Calculated properties

CaCd2S3 in Cmmm by WC => lowest Γ-point phonon frequency excluding acoustic modes (imaginary reported as negative) -113.3 1/cm